crystal	symmetry	system	measured	functional	remark	result
NbP2S6	P1	-	-	r²SCAN+rVV10	-	mean phonon frequency (Nb) 160 cm-1; mean phonon frequency (P) 403 cm-1; mean phonon frequency (S) 245 cm-1
monocalcium aluminate	P2₁/m, No. 11	CB electrons	-	r²SCAN+SOC	-	highest power factor over relaxation time (300 K) 16 ×10¹⁰ W/(m K² s); highest power factor over relaxation time (600 K) 34 ×10¹⁰ W/(m K² s); highest power factor over relaxation time (900 K) 52 ×10¹⁰ W/(m K² s)
CuSn2As3	Cc	at 600 K	-	r²SCAN+rVV10	-	frequency below which heat is carried (50%) 36 cm-1; frequency below which heat is carried (90%) 82 cm-1
bcc iron	Im3̄m, No. 229	-	linear thermal expansion coefficient 12 10⁻⁶/K (at STP)	r2SCAN	-	mean linear thermal expansion (100 K) 6.4 ppm/K; mean linear thermal expansion (200 K) 10.6 ppm/K; mean linear thermal expansion (300 K) 11.9 ppm/K; mean linear thermal expansion (400 K) 12.4 ppm/K; mean linear thermal expansion (500 K) 12.7 ppm/K; mean linear thermal expansion (700 K) 13.0 ppm/K
SrAg₂O₂	I4₁/amd, No. 141	CB electrons	-	HSE06+SOC	-	Seebeck coefficient at 900 K (doping 1e+18 per cm³) -637 μV/K; Seebeck coefficient at 900 K (doping 1e+19 per cm³) -439 μV/K; Seebeck coefficient at 900 K (doping 1e+20 per cm³) -244 μV/K; Seebeck coefficient at 900 K (doping 1e+21 per cm³) -88 μV/K
zinc indium selenide	P4̄2m, No. 111	-	-	r²SCAN+rVV10	-	rms displacement along one axis at 298 K (Zn) 0.125 Å; rms displacement along one axis at 298 K (In) 0.114 Å; rms displacement along one axis at 298 K (Se) 0.113 Å
SrGaSbO	P6₃mc, No. 186	-	-	r2SCAN	signs depend on the cell's orientation	piezoelectric stress coefficient (e15) 0.41 C/m²; piezoelectric stress coefficient (e31) 0.11 C/m²; piezoelectric stress coefficient (e33) 0.27 C/m²
ZnAl₂GeN₄	I4̄2m, No. 121	CB electrons	-	r²SCAN+SOC	-	Seebeck coefficient at 300 K (doping 1e+18 per cm³) -329 μV/K; Seebeck coefficient at 300 K (doping 1e+19 per cm³) -148 μV/K; Seebeck coefficient at 300 K (doping 1e+20 per cm³) -40 μV/K
KPdPS₄	P4₂/mnm, No. 136	-	-	r²SCAN+rVV10	without LO-TO splitting	top optical phonon 608 cm⁻¹
YZnSn₂	P4/nmm, No. 129	-	-	PBEsol+SOC	-	resistivity at 300 K 32.0 μΩ cm
ilmenite-type ZnSnO3	R-3	-	-	r2SCAN	-	Frohlich mass (hole) 3.6 m_e; Frohlich mass (electron) 0.23 m_e
calcium orthogermanate	Fddd, No. 70	CB electrons	-	HSE06+SOC	-	Seebeck coefficient at 900 K (doping 1e+18 per cm³) -528 μV/K; Seebeck coefficient at 900 K (doping 1e+19 per cm³) -331 μV/K; Seebeck coefficient at 900 K (doping 1e+20 per cm³) -151 μV/K
HgGeS	Pmmn	-	-	r²SCAN+rVV10	has imaginary modes; may be too low, without LO-TO splitting	highest phonon frequency 327 cm-1
BaRhGe₃	I4mm, No. 107	-	-	r2SCAN	without LO-TO splitting	top optical phonon 212 cm⁻¹
lithium orthoniobate	Pmn2₁, No. 31	-	-	r2SCAN	signs depend on the cell's orientation	ions' part of the Pockels coefficient (r33) 1.43 pm/V; ions' part of the Pockels coefficient (r13) 0.17 pm/V; ions' part of the Pockels coefficient (r51) 0.04 pm/V; ions' part of the Pockels coefficient (r42) -0.03 pm/V; ions' part of the Pockels coefficient (r23) -0.25 pm/V
InAlN₂	Pna2₁, No. 33	-	-	r2SCAN	-	electronic permittivity 5.49; ionic permittivity 4.71; refractive index 2.34; birefringence 0.067; reflectance below the gap 0.161; electronic polarisability 7.28 Å³ per formula unit
double perovskite Sr₂FeSbO₆	P2₁/c, No. 14	for T = 600 K	-	r²SCAN+U	-	lattice thermal conductivity 1.8 W/(m K); isotopically pure lattice thermal conductivity 1.8 W/(m K); lattice thermal conductivity in 100 nm grains 1.7 W/(m K); lattice thermal diffusivity 0.58 mm²/s; isochoric heat capacity 3.12 MJ/(m³ K); heat capacity weighted anharmonic linewidth percent of frequency 7.1
Ba₃MnHf₂O₉	P3̄m1, No. 164	for T = 300 K	-	r²SCAN+U	-	lattice thermal conductivity (a) 8.1 W/(m K); lattice thermal conductivity (b) 8.1 W/(m K); lattice thermal conductivity (c) 8.0 W/(m K)
LaGaOSe2	Pca21	-	-	r2SCAN	-	nearest neighbours (Ga–Se) 2.31 Å; nearest neighbours (La–O) 2.41 Å
AgGaAl4S8	P-42m	-	-	r2SCAN	-	rms displacement along one axis at 298 K (Ag) 0.157 Å; rms displacement along one axis at 298 K (Ga) 0.096 Å; rms displacement along one axis at 298 K (Al) 0.096 Å; rms displacement along one axis at 298 K (S) 0.100 Å
BiFeIn₂O₆	R3, No. 146	for T = 300 K	-	r²SCAN+U	-	lattice thermal conductivity (a) 4.3 W/(m K); lattice thermal conductivity (b) 4.3 W/(m K); lattice thermal conductivity (c) 3.9 W/(m K)
SrAu₂SnSe₄	I222, No. 23	-	-	r²SCAN+SOC	The undoped crystal's own electrons and holes change the coefficient by 10 μV/K or more up to 10¹⁸ per cm³ at 900 K, and the second set's often at heavier doping and lower temperature too. Those values hang on the gap, and on giving electrons and holes the same relaxation time. r2SCAN usually makes a gap too narrow. HSE06 gives these bands a gap of 1.28 eV	undoped Seebeck coefficient with scattering by density of states (600 K) -65 μV/K; undoped Seebeck coefficient with scattering by density of states (900 K) 185 μV/K
SrAl₄S₇	Pmn2₁, No. 31	-	-	r2SCAN	-	strongest Raman line 261 cm-1; strongest Raman line percent of area 40; strongest Raman line efficiency 410 ×10⁻⁹ per cm per sr; total Raman efficiency 1000 ×10⁻⁹ per cm per sr; mean electronic permittivity 4.36
La3CuSiSe7	P63	-	-	r²SCAN+SOC	-	undoped Seebeck coefficient (a, 900 K) -255 μV/K; undoped Seebeck coefficient (c, 900 K) -799 μV/K